Computed values

formula & symmetry & system & method & result \\
\hline
Ag₈In₂Ga & C2/m & - & PBEsol & formation energy per atom -0.05 eV per atom \\
AgAuCu₄I₄Br₄ & Imm2 & - & GFN1-xTB (tight binding) & aggregate compressional wave velocity VP 2.532 km/s; isotropic aggregate VS 1.223 km/s; Debye temperature from elastic constants 129.8 K \\
Cd2SSe & Pmmn & (010) surface, 11.0 Å film & HSE06 & electron affinity χ 4.63 eV \\
(110)-oriented β-rubidium silanide surface & - & 14.0 Å slab & LDA & ionization energy 4.25 eV \\